Simulation summary

Ca₂La₄Pb₂ON (I4/mmm), on the lattice of Ca2La4Sn2ON by hybrid DFT (HSE06) → density of states N(E) averaged over approximately E_F ± 0.2 eV 0.524 states/eV per atom
CaLu₂O₄ (Fd-3m) by hybrid DFT (HSE06) → theoretical VBM–CBM gap 5.5 eV
Sr2MnTeO6 (Fm-3m) by PBEsol+DMFT (remark: not the ground state) → theoretical VBM–CBM gap 2.2 eV
TiRhSi (Pnma) by DFT (LDA) → density of states N(E) averaged over approximately E_F ± 0.4 eV 0.728 states/eV per atom
CrCu₈ (I4/mmm) by DFT-PBEsol → total magnetic moment per atom 0.4 μB/atom
hexagonal close-packed Ni, +4.5% shear strain between [1-100] and [11-20] by DFT (LDA) → theoretical VBM–CBM gap 0.0 eV [measured: unstrained Ni (Fm-3m): band gap = 0 eV (a metal, no gap)]
Hf₂Co (I4/mcm) by hybrid DFT (HSE06) → average volume per atom 18 A^3/atom
Ru₃PtAl₄ (Pmmm) by DFT-PBEsol → B_0 218 GPa